Calculations on an O vacancy near the SiO2/4H-SiC(1-100) interface (interface 2, depth 1.2 Å into a-SiO2, 2 silicon neighbors) with DFT-HSE06 (remark: one site in one model; the defect moves or rebonds away from this site; this method missed its lab check) yield an isotropic C-13 hyperfine coupling of the atom with the most spin at charge state -1 of 96.2 MHz.